Calculated properties

With SCAN+rVV10, we obtain for Sn2Pt2S7Te (space group Cm) a m_h* (harmonic average over directions) of 0.413 m_0.

Calculations on Cd2HgZn3Te6 (space group P3m1) with GGA-PBEsol yield a m_h* (harmonic average over directions) of 0.132 m_0, an arithmetic mean of the Voigt and Reuss shear moduli of 17.70 GPa, a Young's modulus (Voigt–Reuss–Hill average) of 46.91 GPa, an elastic stiffness coefficient c11 of 68.51 GPa and an elastic stiffness coefficient c12 of 34.26 GPa.

With r²SCAN, we obtain for MgLu2HfO6 (space group R-3) (remark: doubtful) a m_h* (harmonic average over directions) of 3.837 m_0.

With r²SCAN, we obtain for LuScS2F2 (space group Imma) (remark: doubtful) a m_h* (harmonic average over directions) of 0.511 m_0.

With GGA-PBEsol, we obtain for MgCdHg2S4 (space group I-42m) a m_h* (harmonic average over directions) of 0.245 m_0, an arithmetic mean of the Voigt and Reuss shear moduli of 16.52 GPa, a Young's modulus (Voigt–Reuss–Hill average) of 45.38 GPa, an elastic stiffness coefficient c11 of 72.64 GPa and an elastic stiffness coefficient c12 of 54.44 GPa.

Calculations on ordered HgAs1.25P0.75 (space group P1) with SOGGA (remark: doubtful) yield a m_h* (harmonic average over directions) of 0.476 m_0.

Calculations on Sb2SiO5 (space group Cmc21) with r²SCAN (remark: doubtful: it relaxed to a cell whose proportions differ from the given one's by over 8%) yield a m_h* (harmonic average over directions) of 2.919 m_0.

With PBEsol+D3(BJ), we obtain for wurtzite-kesterite silver zinc tin sulfide a m_h* (harmonic average over directions) of 0.298 m_0.

With r²SCAN, we obtain for Sr3CaS2O2 (space group P4/mmm) a m_h* (harmonic average over directions) of 0.892 m_0 and a frequency of the highest optical mode at Γ in the computed cell of 328.8 cm⁻¹.

With GGA-PBEsol, we obtain for KLi2Bi (space group Pmmn) a m_h* (harmonic average over directions) of 0.155 m_0, an arithmetic mean of the Voigt and Reuss shear moduli of 10.71 GPa, a Young's modulus (Voigt–Reuss–Hill average) of 26.28 GPa, a frequency of the highest optical mode at Γ in the computed cell of 374.4 cm⁻¹, a Hill-averaged Poisson ratio of 0.227 and a polycrystalline longitudinal elastic wave velocity v_l of 2.806 km s⁻¹.

Calculations on Be2CdSe3 (space group Cc) with OFR2 yield a m_h* (harmonic average over directions) of 0.446 m_0.

With GGA-PBEsol, we obtain for Sc5InAlN7 (space group R3m) a m_h* (harmonic average over directions) of 0.587 m_0, an arithmetic mean of the Voigt and Reuss shear moduli of 139.8 GPa, a Young's modulus (Voigt–Reuss–Hill average) of 344.2 GPa, an elastic stiffness coefficient c11 of 419.5 GPa and an elastic stiffness coefficient c12 of 122.2 GPa.